## Al4TeSe2S, sheet
HSE06@PBE results
remark: doubtful
ionization potential (IP): 5.91 eV

## W2S3Se, sheet, εyy = +1%, other strain components zero, y in-plane and ⊥ shortest lattice vector
HSE06 results
remark: doubtful
ionization potential (IP): 5.73 eV

## CaSn3O4, sheet, on the lattice of PbSn3O4
HSE06@PBE results
remark: doubtful
ionization potential (IP): 5.86 eV

## BiGe2SbS5, sheet, biaxial strain ε∥ = +0.75%
PBE results
remark: doubtful
ionization potential (IP): 5.72 eV

## Ge2SSe, sheet, biaxial strain ε∥ = +1%
PBE results
remark: doubtful: it relaxed to a cell whose proportions differ from the given one's by over 8%
ionization potential (IP): 5.18 eV

## GeBi2Te4, sheet
r2SCAN results
ionization potential (IP): 5.40 eV

## tungsten disulphide, sheet
revPBE results
ionization potential (IP): 5.64 eV

## ZrSn2SSe5, sheet, on the lattice of TiSn2SSe5
PBEsol results
remark: doubtful
ionization potential (IP): 5.65 eV

## NbReS4, sheet
PBE results
ionization potential (IP): 5.71 eV

## W2SSe3, sheet, in-plane uniaxial ε = +0.8%, ⊥ shortest lattice translation
PBEsol results
remark: doubtful
ionization potential (IP): 5.44 eV

## Al2SeS, sheet, biaxial strain ε∥ = +1%
PBE results
ionization potential (IP): 5.93 eV

## CdF2, sheet
PBE results
ionization potential (IP): 8.77 eV

## WTe2, sheet
LAK results
ionization potential (IP): 4.63 eV

## YLuCl6, sheet, biaxial strain ε∥ = +1.5%
PBE results
ionization potential (IP): 8.36 eV

## Sn2SSe, sheet, in-plane uniaxial ε = +0.8%, ⊥ shortest lattice translation
LAK results
ionization potential (IP): 4.46 eV

## lutetium(III) chloride, sheet
revPBE results
ionization potential (IP): 8.23 eV

## Sb2SeTe2, sheet, biaxial strain ε∥ = -0.5%
PBEsol results
ionization potential (IP): 4.87 eV

## VReS4, sheet, +4.5% uniaxial strain along a shortest lattice vector, other dimensions held
HSE06 results
ionization potential (IP): 6.03 eV

## indium monosulfide, sheet, biaxial strain ε∥ = +1%
HSE06@PBE results
ionization potential (IP): 6.16 eV

## WSSe, sheet
PBE0@PBE results
remark: doubtful
ionization potential (IP): 6.39 eV

## Sn3Ge5S4Se4, sheet
LDA results
remark: doubtful
ionization potential (IP): 4.74 eV

## MoW2S3Se3, sheet
rVV10 results
remark: doubtful
ionization potential (IP): 5.96 eV

## SnO, sheet
r2SCAN results
ionization potential (IP): 5.79 eV

## In3GaTe4, sheet, biaxial strain ε∥ = +1.5%
HSE06@PBE results
ionization potential (IP): 5.64 eV

## YTeI, sheet, on the lattice of BiTeI
PW91 results
remark: doubtful
ionization potential (IP): 6.39 eV

## GaTe, sheet, +3% biaxial strain in its plane
r2SCAN results
ionization potential (IP): 5.45 eV

## In3GaS4, sheet, lattice parameters set to In3GaSe4 values
MS2 results
remark: doubtful
ionization potential (IP): 6.37 eV

## Ga2Sb4Te9, sheet
RPBE results
ionization potential (IP): 4.45 eV

## Ga6TeSe2S3, sheet, +1.6% uniaxial strain along a shortest lattice vector
r2SCAN+D3(BJ) results
remark: doubtful
ionization potential (IP): 6.26 eV

## LiBr, sheet
HSE06 results
ionization potential (IP): 8.18 eV

## GeSSe, sheet, biaxial strain ε∥ = +1.6%
PBEsol results
remark: doubtful
ionization potential (IP): 5.77 eV

## HfSSe, sheet
PBEsol results
ionization potential (IP): 5.75 eV